Simulation summary

When tetragonal Pd$_3$IrCa$_2$Ge$_4$ (P-4m2, #115) is calculated with r2SCAN, the Ca-3d N(E$_F$) per eV per Ca atom is 0.29, the Ir-5d N(E$_F$) per eV per Ir atom is 0.52, the Pd-4d N(E$_F$) per eV per Pd atom is 0.23, the Ge-4s N(E$_F$) per eV per Ge atom is 0.045 and the Ge-4p N(E$_F$) per eV per Ge atom is 0.37. When Ni8Sb (I4/mmm) is calculated with r2SCAN, the Ni-3d N(E$_F$) per eV per Ni atom is 1.09, the Sb-5s N(E$_F$) per eV per Sb atom is 0.096 and the Sb-5p N(E$_F$) per eV per Sb atom is 0.21. When rhombohedral Ga$_4$Rh$_2$CoSc (R-3m, #166) is calculated with r2SCAN, the Sc-3d N(E$_F$) per eV per Sc atom is 0.66, the Co-3d N(E$_F$) per eV per Co atom is 0.48, the Rh-4d N(E$_F$) per eV per Rh atom is 0.43, the Ga-4s N(E$_F$) per eV per Ga atom is 0.026 and the Ga-4p N(E$_F$) per eV per Ga atom is 0.22. When orthorhombic SnBa (Cmcm, #63) is calculated with r2SCAN, the Ba-5d N(E$_F$) per eV per Ba atom is 0.29, the Sn-5s N(E$_F$) per eV per Sn atom is 0.020 and the Sn-5p N(E$_F$) per eV per Sn atom is 0.14. When tetragonal AlZn$_4$Y$_5$ (P4/mmm, #123) is calculated with r2SCAN, the Y-4d N(E$_F$) per eV per Y atom is 1.20, the Zn-3d N(E$_F$) per eV per Zn atom is 0.022 and the Al-3p N(E$_F$) per eV per Al atom is 0.24. We ran r2SCAN on Ti3Ir2Zn2 (Cmmm) and found that its Ti-3d N(E$_F$) per eV per Ti atom is 1.04, its Ir-5d N(E$_F$) per eV per Ir atom is 0.31 and its Zn-3d N(E$_F$) per eV per Zn atom is 0.014. We ran r2SCAN on tetragonal SnGa$_3$Rh$_4$Ca$_2$ (P-4m2, #115) and found that its Ca-3d N(E$_F$) per eV per Ca atom is 0.27, its Rh-4d N(E$_F$) per eV per Rh atom is 0.43, its Ga-4s N(E$_F$) per eV per Ga atom is 0.061, its Ga-4p N(E$_F$) per eV per Ga atom is 0.43, its Sn-5s N(E$_F$) per eV per Sn atom is 0.063 and its Sn-5p N(E$_F$) per eV per Sn atom is 0.45. We ran r2SCAN on monoclinic CoHf$_2$Sb (P2$_1$/m, #11) and found that its Hf-5d N(E$_F$) per eV per Hf atom is 0.56, its Co-3d N(E$_F$) per eV per Co atom is 0.54, its Sb-5s N(E$_F$) per eV per Sb atom is 0.009 and its Sb-5p N(E$_F$) per eV per Sb atom is 0.15. We ran r2SCAN on tetragonal AuNi$_2$Mn (P4/mmm, #123) and found that its Mn-3d N(E$_F$) per eV per Mn atom is 0.11, its Ni-3d N(E$_F$) per eV per Ni atom is 1.08 and its Au-5d N(E$_F$) per eV per Au atom is 0.19. We ran r2SCAN on PdCu3Zn (C2/m) and found that its Pd-4d N(E$_F$) per eV per Pd atom is 0.19, its Cu-3d N(E$_F$) per eV per Cu atom is 0.10 and its Zn-3d N(E$_F$) per eV per Zn atom is 0.009. When tetragonal AlFeRh$_2$ (P4/mmm, #123) is calculated with r2SCAN, the Rh-4d N(E$_F$) per eV per Rh atom is 0.32, the Fe-3d N(E$_F$) per eV per Fe atom is 0.31 and the Al-3p N(E$_F$) per eV per Al atom is 0.059. When orthorhombic AlAuEu (Pnma, #62) is calculated with r2SCAN, the Eu-5d N(E$_F$) per eV per Eu atom is 0.44, the Eu-4f N(E$_F$) per eV per Eu atom is 0.57, the Au-5d N(E$_F$) per eV per Au atom is 0.059 and the Al-3p N(E$_F$) per eV per Al atom is 0.46.